Simulation summary

## Zr2Rh3Sn2 (space group R3m)
DFT (r2SCAN) results
nearest neighbours (Zr–Rh): 2.72 Å
nearest neighbours (Rh–Sn): 2.73 Å

## Cs2PaSe4Y (space group P2/m, #10)
r2SCAN+rVV10 results
nearest neighbours (Y–Se): 2.90 Å
nearest neighbours (Pa–Se): 2.93 Å
nearest neighbours (Cs–Se): 3.54 Å

## Ag2HPSe4 (space group P1, #1)
DFT (r2SCAN) results
nearest neighbours (H–Se): 1.48 Å
nearest neighbours (P–Se): 2.20 Å
nearest neighbours (Ag–Se): 2.61 Å

## CsI6PuTl2 (space group P1, #1)
r2SCAN+rVV10 results
nearest neighbours (Pu–I): 3.09 Å
nearest neighbours (Tl–I): 3.39 Å
nearest neighbours (Cs–I): 3.72 Å

## Ir5In2B4 (space group Cm)
DFT (r2SCAN) results
nearest neighbours (Ir–B): 2.07 Å
nearest neighbours (Ir–In): 2.75 Å

## Ir5MoTa4 (space group P4/mmm, #123)
DFT (r2SCAN) results
nearest neighbours (Mo–Ir): 2.75 Å
nearest neighbours (Ta–Ir): 2.79 Å

## Y4C2SbS (space group P-6m2)
DFT (r2SCAN) results
nearest neighbours (Y–C): 2.51 Å
nearest neighbours (Y–S): 2.84 Å
nearest neighbours (Y–Sb): 3.23 Å

## Zn3FeCr8S16 (space group R3m)
DFT (r2SCAN) results
nearest neighbours (Fe–S): 2.31 Å
nearest neighbours (Zn–S): 2.32 Å
nearest neighbours (Cr–S): 2.40 Å